Within GGA-PBEsol, CdZn2O3 (Imm2) (-0.75% biaxial strain in the (001) plane) is found to have an energy relative to the unstrained cell of 0.360 meV/atom and a mean in-plane stress, positive in tension of -0.588 GPa.
Cu3GeO4 (Cm) was studied in rev-vdW-DF2, where its density equals 6.064 g/cm³, its mean distance to the nearest neighbour equals 1.935 Å, its lattice constant a equals 5.395 Å, its lattice constant b equals 3.912 Å, its lattice constant c equals 8.902 Å and its β of the conventional cell equals 107.5 °.